DFT results

Compound  Space group  Case  Method  CBM effective mass [m₀]
SnGeSiN4  Pm  -  PBE  0.28
CdHgZn2S4  Cm  (100) biaxial strain, ε = -3%  PBEsol  0.10